Calculated properties

At the RPBE//rev-vdW-DF2 level, the reaction CH2CH* → C2H2* + H* on Mo(321) (remark: not checked against measurements) shows a ΔE<sub>r</sub> (each adsorbed species calculated separately) of -1.12 eV.
According to r²SCAN+rVV10, the reaction [C2H3O2]* + Ru(PhEt)(Et-chd) → [C2H3O2]Ru(PhEt)* + Et-chd (Ru(PhEt)(Et-chd) = (1-ethyl-1,4-cyclohexadiene)(ethylbenzene)ruthenium) at a full inhibitor layer of acetic acid (bound by AcOH + OH* → C2H3O2* + H2O; 3.4 per nm²), less one molecule per cell, on amorphous SiO2 with 4.1 OH per nm² (1.45 nm² cell) (remark: not checked against measurements; one patch of a glass that a learned potential made; the slab has a lower form) has a reaction energy from the separated reactants to the separated products of 2.33 eV.